Computed values

Crystal	Symmetry	System	Method	Remark	Result
HfAu9(113) surface	C2/m, monoclinic	-	r2SCAN	-	work function φ 5.0 eV
AlTaO4	C2/m	(001) surface	r2SCAN+rVV10	-	E_surf 1.1 J m-2
Gd12Al17Si3O45N3	P1, triclinic	-	r2SCAN	the magnetic order is undecided	total magnetic moment per atom 0.2 μB/atom
KCuIn2O4	P-3m1, trigonal	-	HSEsol	-	formation enthalpy -1.5 eV/atom
PdAuIn2(111) surface	Fm-3m, cubic	-	r2SCAN	-	E_surf 0.6 J m-2
Nb2MoO3(110) surface	P4/mmm, tetragonal	-	PBEsol	-	E_surf 2.5 J m-2
LaSi2(10-11) surface	P6/mmm, hexagonal	-	r2SCAN	-	work function φ 3.8 eV
SrTh2BiSb2	P-3m1, trigonal	-	r2SCAN+rVV10	-	formation enthalpy -1.1 eV/atom
ordered ZnBeSe0.5S1.5	P2_1, monoclinic	-	HSE06	-	calculated E_gap 4.3 eV
LiRhAl2(111) surface	Cmme, orthorhombic	-	PBEsol	-	E_surf 1.3 J m-2
CsNiV3O9	P-6c2	-	PBEsol	the magnetic order is undecided	maximum on-site magnetic moment 1.45 Bohr magnetons; volume magnetization μ0M 0.10 T; energy of the lowest non-ferromagnetic order relative to the ferromagnetic state -1 meV per magnetic atom
Zr4Mn3Fe2Ni2Ru	Amm2, orthorhombic	-	r2SCAN	-	average volume per atom 16 Å^3/atom
Mn4BAs2	I4/mcm, tetragonal	-	r2SCAN	-	average volume per atom 13 Å^3/atom
BiBAsO3(BO3)	P2_13, cubic	(111) slab	r2SCAN	-	E_surf 0.3 J m-2
SbP2	P2/m, monoclinic	-	r2SCAN+rVV10	-	bulk modulus B0 26 GPa
Tl2Ta4O11	C2/c, monoclinic	-	HSE06	-	formation enthalpy -2.6 eV/atom
MgCu3(10-14) surface	R-3m, rhombohedral	-	r2SCAN	-	work function φ 3.9 eV
Mo3ZnSi5	C2, monoclinic	-	r2SCAN	-	formation enthalpy -0.4 eV/atom
CdSb2O6(0001) surface	P-31m, trigonal	-	r2SCAN+rVV10	-	ionization potential (semilocal DFT) 7.56 eV; depth of the conduction band minimum below the vacuum level in semilocal DFT 5.13 eV
CaMn(BO3)2	R-3	-	r2SCAN	-	total magnetic moment per atom 0.0 μB/atom
NaBaCuSe2	Fddd	-	HSE06	-	calculated direct gap Eg^dir 2.01 eV; calculated band gap including spin-orbit coupling 1.95 eV
ordered KGa0.5Al0.5Te0.5Se1.5	Cmmm, orthorhombic	-	HSE06	-	calculated direct gap Eg^dir 2.84 eV; calculated band gap including spin-orbit coupling 2.74 eV; crystallographic density Dx 3.95 g/cm^3; energy above the convex hull of competing phases 45 meV atom⁻¹
Ba5Ru2O9I2	P6_3mc, hexagonal	-	r2SCAN+rVV10	-	calculated E_gap 1.3 eV
Si2BP	I-42d, tetragonal	-	a fit to the RPA's screening (on r2SCAN's bands)	-	inverse screening length μ 1.32 Å⁻¹
ordered Cd0.5Zn0.5Te	I-42d, tetragonal	-	r2SCAN	-	bulk modulus B0 45 GPa
Ni16CoSi7O32	P-43m	-	r2SCAN+U	-	bulk modulus B0 221 GPa
LaTaO4	P2_1, monoclinic	-	DD-r2SCANH with spin-orbit coupling	-	calculated E_gap 5.6 eV
Sm2Pt3Ge5	Ibam, orthorhombic	-	r2SCAN	-	formation enthalpy -0.9 eV/atom
Ag2SnTe3(010) surface	Imm2, orthorhombic	-	r2SCAN+rVV10	-	E_surf 0.3 J m-2
KW2N3	P-6m2	-	r2SCAN	-	total magnetic moment per atom 0.0 μB/atom
Li6Nb5WOF35	P1, triclinic	-	optB86b-vdW	-	calculated E_gap 4.1 eV
PbSc23Se24S24	P1, triclinic	-	r2SCAN	-	formation enthalpy -1.6 eV/atom